SrAu6In2Al2 (C2/m) | DFT (r2SCAN) | plasma frequency: 5.32 eV | square root of the mean-square Fermi velocity: 8.17 ×10⁵ m/s | figure of merit ρ$_{0λ}$: 15.5 ×10⁻¹⁶ Ω m² | minimum plasma energy ħω_p: 4.29 eV | ω$_{p}$,max: 6.38 eV | product of resistivity and electron mean free path along the most favourable axis: 11.7 ×10⁻¹⁶ Ω m²
MnThI6 (P-31m) | r2SCAN+U+rVV10 | volume per atom: 42.2 A^3/atom
InRb$_{5}$I$_{6}$ (C2/m) | r2SCAN+rVV10 | V$_{zz}$ at the In nucleus: -0.071 ×10²¹ V/m² | asymmetry parameter of the electric field gradient at In: 0.22 | magnitude of the In quadrupole coupling constant: 1.32 MHz | frequency of the uppermost In NQR line: 0.219 MHz
C$_{17}$H$_{11}$NO$_{4}$ (P$\bar{1}$) | r2SCAN+rVV10 | mean Bader atomic volume of carbon: 9.2 Å^3 | mean Bader atomic volume of hydrogen: 6.1 Å^3 | mean Bader atomic volume of oxygen: 17.4 Å^3 | mean Bader atomic volume of nitrogen: 10.8 Å^3